| compound | system | functional | remark | result |
|---|---|---|---|---|
| SiO₂/Si(001) interface with a nearby oxygen vacancy | 0.3 Å on the silicon side of interface no. 1 | HISS | one site in one model; one charge is only metastable; the same calculation in HSE06 missed its lab check | thermodynamic transition level ε(+1/0) relative to the Si valence band maximum -2.75 eV |
| interstitial H near the HfSiO₄/Si(001) interface | 0.6 Å into the Si from interface 1, the upper (001) face of Si against HfSiO4, bonded to 1 O at charge +1, bonded to 2 Hf at charge -1 | r²SCAN | one site in one model; a metastable level in HSE06; its depth differs with its charge; the same calculation in HSE06 missed its lab check | thermodynamic transition level ε(0/-1) relative to the Si valence band maximum 0.18 eV |
| V_Si near the Si₃N₄/Si(111) interface | 0.7 Å on the Si side of interface 1, site with 1 N and 3 Si bonded neighbours | HISS | one site in one model; the defect moves or rebonds away from this site; includes a wider rearrangement of the stack; the same calculation in HSE06 missed its lab check | thermodynamic transition level ε(+2/+1) relative to the Si valence band maximum 0.56 eV |
| near-interface N–H complex (N on the Si site) in Si₄O₅N₂/Si(001) | 2.1 Å on the silicon side of interface no. 1 | TASK | one site in one model; one charge is only metastable; the passivant doesn't stay bonded at the defect; the defect moves or rebonds away from this site; includes a wider rearrangement of the stack; its rebonding leaves an atom further out short of a bond; its depth differs with its charge; the same calculation in HSE06 missed its lab check | thermodynamic transition level ε(0/-1) relative to the Si valence band maximum 2.69 eV |
| interstitial H near the interfaces of Hf₀.₅Zr₀.₅O₂ on an interfacial SiO₂ layer on Si(001) | at 0.6 Å from interface 2 into a-SiO₂ (first a-SiO₂/Hf₀.₅Zr₀.₅O₂ interface), q = +1: bonded to 1 O, q = -1: bonded to 1 Hf | r²SCAN | one site in one model; one charge is only metastable; the H stays a proton, with its electrons on the stack's own atoms; its depth differs with its charge; the same calculation in HSE06 missed its lab check | thermodynamic transition level ε(0/-1) relative to the Si valence band maximum -0.67 eV |